Computed values

formula  symmetry  functional  calculated E_g (direct) [eV]
rhombohedral NaHF2 (sodium acid fluoride)  #166  GW (G0W0 from PBEsol)  11.59